Computed values

Within r2SCAN meta-GGA, tetragonal BCoNY in P4/nmm is found to have a second-order elastic constant C11 of 335 GPa, a second-order elastic constant C12 of 151 GPa, a second-order elastic constant C13 of 133 GPa, a second-order elastic constant C33 of 363 GPa, a second-order elastic constant C44 of 121 GPa and a second-order elastic constant C66 of 158 GPa.